DFT results

compound & symmetry & theory & onset of direct absorption at 10 per μm [eV] & direct absorption at 589 nm [per μm] & efficiency of an ideal solar cell 0.5 μm thick by direct absorption [%] \\
\hline
NaCaRhH6 & F-43m & r2SCAN shifted to the HSE06 gap & 5.37 & 0.00 & 0.0 \\
LiCu$_{3}$HfS$_{4}$ (lithium copper hafnium sulfide) & P-43m, #215 & r2SCAN shifted to the HSE06 gap & 3.98 & 0.00 & 2.3 \\
Ba$_{4}$CePu$_{3}$O$_{12}$ (barium cerium plutonium oxide) & Im-3m, #229 & r2SCAN shifted to the HSE06 gap & 3.74 & 0.00 & 0.6 \\
PdZrF$_{6}$ (palladium zirconium fluoride) & Fm-3m, #225 & r2SCAN shifted to the HSE06 gap & 4.58 & 0.00 & 0.0 \\